Calculated properties

Within r2SCAN+rVV10, CsVSe2S [P-1] is found to have a heat of formation of -1.1 eV atom⁻¹. La6Ru2In [C2/m] was studied in r²SCAN, where its ρλ product along the least favorable axis equals 22.7 ×10⁻¹⁶ Ω m². Within r²SCAN, BaCa3Ni [Pm-3m] is found to have a d ln μ/d ln V of the magnetic moment μ of 0.59 and a bulk modulus of 22.5 GPa. Within r²SCAN, CrPd2Ag [P4/mmm] is found to have a V/N of 15 A^3/atom.